Compound	Symmetry	System	Method	Remark	Result
(11-20) NbSi2 surface	P6422, #181	outer planes as cut: NbSi2/Nb2Si2/Si2/NbSi2 at depths of 0.0/1.2/1.3/2.4 Å	rev-vdW-DF2	not checked against measurements	surface energy 2.37 J/m2
M-phase (P21/c) HfO2 (010) film with 3 layers of metal ions and vacuum on both sides	-	bare	HSE06 on r²SCAN+rVV10 geometries	not checked against measurements; it may have no barrier to the lower form; only metastable	surface energy (mean of both faces) 2.14 J/m2; energy relative to the bulk monoclinic (P21/c) phase 1173.7 meV per cation; magnitude of the difference between its faces' vacuum levels 0.00 eV
isolated slab with 8 metal-atom layers built from bulk ferroelectric Pca21 ZrO2 in the (011) orientation	-	polar axis c, with 1 × (Cl⁻ added on the positive face and H⁺ added on the negative face) per 38 Å² cell	HSE06 on r²SCAN+rVV10 geometries	not checked against measurements	surface energy (mean of both faces, relative to the crystal and free HCl at 0 K) 0.96 J/m2; energy relative to the bulk monoclinic (P21/c) phase and free HCl at 0 K 346.3 meV per cation; energy of the crystal that it was cut from relative to the bulk monoclinic (P21/c) phase 62.7 meV per cation
a free-standing (100) film of 6 cation layers cut from rutile (P42/mnm) TiO2	-	at +2% biaxial strain, bare	r²SCAN+rVV10	not checked against measurements	surface energy (mean of both faces, relative to the equally strained crystal) 1.11 J/m2; magnitude of the difference between its faces' vacuum levels 0.00 eV
substrate-free film of 10 cation layers cut parallel to (11-20) from a wurtzite-type ZnO crystal (P63mc)	-	in-plane lattice relaxed, with areas as cut, bare	LDA on r²SCAN+rVV10 geometries	not checked against measurements	surface energy (mean of both faces) 1.22 J/m2; energy relative to the bulk wurtzite (P63mc) phase 222.2 meV per cation; magnitude of the difference between its faces' vacuum levels 0.00 eV
unsupported 8-cation-layer Hf0.5Zr0.5O2 (201) slab cleaved from the antipolar Pbca phase	-	indexed on a 10.0 × 5.2 × 5.1 Å cell, Hf and Zr in alternate planes, bare	one-shot HSE06 on r²SCAN+rVV10 orbitals and geometries	not checked against measurements	surface energy (mean of both faces) 1.52 J/m2; energy relative to the bulk monoclinic (P21/c) phase 497.0 meV per cation; energy of the crystal that it was cut from relative to the bulk monoclinic (P21/c) phase 54.8 meV per cation
(111) CoSi2 surface	Fm-3m, #225	outer planes as cut: Si/Co/Si/Si at depths of 0.0/0.8/1.5/3.1 Å	RPBE//rev-vdW-DF2	not checked against measurements	surface energy 1.30 J/m2
(10-10) Ti5Si3 surface	P63/mcm, #193	outer planes as cut: Si2/Si2/Ti2/Ti2 at depths of 0.0/1.4/1.8/2.3 Å	r²SCAN+rVV10//rev-vdW-DF2	not checked against measurements	surface energy (at mid-range chemical potentials) 3.98 J/m2
ScSi	Cmcm	(130) surface, outer planes as cut: Sc/Sc/Si/Si at depths of 0.0/0.4/0.8/2.1 Å, axes: 4.0 × 9.9 × 3.7 Å	RPBE//rev-vdW-DF2	not checked against measurements	surface energy (at mid-range chemical potentials) 1.75 J/m2
(101) NiSi surface	Pnma, #62	outer planes as cut: Si/Ni/Ni/Ni2 at depths of 0.0/0.1/0.2/1.6 Å, axes: 5.2 × 3.4 × 5.6 Å	r²SCAN+rVV10//rev-vdW-DF2	not checked against measurements	surface energy (at mid-range chemical potentials) 2.67 J/m2
a free-standing (110) film of 11 cation layers cut from zinc blende (F-43m) GaN	-	indexed on a 4.5 × 4.5 × 4.5 Å cell, bare	r²SCAN on r²SCAN+rVV10 geometries	not checked against measurements	surface energy (mean of both faces) 2.03 J/m2; energy relative to the bulk wurtzite (P63mc) phase 343.6 meV per cation; energy of the crystal that it was cut from relative to the bulk wurtzite (P63mc) phase 13.8 meV per cation; magnitude of the difference between its faces' vacuum levels 0.00 eV
(110) NbAl3 surface	I4/mmm, #139	outer planes as cut: Al2/AlNb/Al2/AlNb at depths of 0.0/1.4/2.7/4.1 Å, axes: 3.8 × 3.8 × 8.6 Å	optB88-vdW//rev-vdW-DF2	not checked against measurements	surface energy (at mid-range chemical potentials) 1.38 J/m2
a free-standing (100) film of 8 cation layers cut from rock salt (Fm-3m) MgO	-	in-plane lattice relaxed, with areas as cut, bare	one-shot HSE06 on r²SCAN+rVV10 orbitals and geometries	not checked against measurements	surface energy (mean of both faces) 0.96 J/m2; energy relative to the bulk rock salt (Fm-3m) phase 131.3 meV per cation
substrate-free film of 10 cation layers cut parallel to (11-20) from a wurtzite-type AlN crystal (P63mc)	-	in-plane lattice relaxed, with areas as cut, bare	LDA on r²SCAN+rVV10 geometries	not checked against measurements	surface energy (mean of both faces) 2.58 J/m2; energy relative to the bulk wurtzite (P63mc) phase 430.4 meV per cation; magnitude of the difference between its faces' vacuum levels 0.00 eV
substrate-free alpha-Al2O3 film (R-3c corundum) with (10-10) orientation and 9 layers of cations	-	indexed on a 4.8 × 4.8 × 13.0 Å cell, bare	r²SCAN on r²SCAN+rVV10 geometries	not checked against measurements	surface energy (mean of both faces) 2.40 J/m2; energy relative to the bulk α (corundum, R-3c) phase 513.0 meV per cation; magnitude of the difference between its faces' vacuum levels 0.00 eV
(301) CoSi surface	P213, #198	outer planes as cut: Si/Si/Si2/Co at depths of 0.0/0.1/0.3/0.6 Å	RPBE//rev-vdW-DF2	not checked against measurements	surface energy (at mid-range chemical potentials) 1.90 J/m2
TiN	Fm-3m	(301) surface, unreconstructed, vicinal to (100)	RPBE on rescaled PBEsol geometries	not checked against measurements	surface energy 1.47 J/m2
(201) IrSi surface	Pnma, #62	outer planes as cut: IrSi/IrSi/Ir/Si at depths of 0.0/1.0/1.2/1.6 Å, axes: 5.6 × 3.3 × 6.3 Å	optB88-vdW//rev-vdW-DF2	not checked against measurements	surface energy 2.33 J/m2
(201) NiAl surface	Pm-3m, #221	unreconstructed, vicinal to Al-ended (100), lowest-energy edge termination in PBEsol at midway chemical potentials, whose least coordinated atom is Al with 8 neighbours, with 0.5 fewer Al atoms per period than the crystal and its terraces would have	r²SCAN+rVV10 on rescaled PBEsol geometries	not checked against measurements	surface energy (chemical potentials midway between the pure elements' limits) 2.21 J/m2
(10-12) TaSi2 surface	P6422, #181	outer planes as cut: Ta/Ta/Si/Si at depths of 0.0/0.4/0.5/0.8 Å	optB88-vdW//rev-vdW-DF2	not checked against measurements; the surface reconstructs far from this termination	surface energy (at mid-range chemical potentials) 2.68 J/m2
(20-21) Ru surface	P63/mmc, #194	unreconstructed, terrace ending in a close pair of planes, vicinal to (10-11), second lowest-energy edge termination in PBEsol, whose least coordinated atom is Ru with 6 neighbours	RPBE on rescaled PBEsol geometries	not checked against measurements	surface energy 3.05 J/m2
(211) MoSi2 surface	I4/mmm, #139	outer planes as cut: Si/Mo/Si/Si at depths of 0.0/0.5/0.9/1.4 Å, axes: 3.2 × 3.2 × 7.9 Å	r²SCAN+rVV10//rev-vdW-DF2	not checked against measurements	surface energy 2.68 J/m2